{"formula": "SnPb3O4", "sg": "#107", "xc": "revPBE+D3(BJ)", "remark": "doubtful: it includes the strain energy of another functional's geometry", "excess enthalpy over a mechanical mixture of P4/nmm PbO and P4/nmm SnO [meV per atom]": -10.10}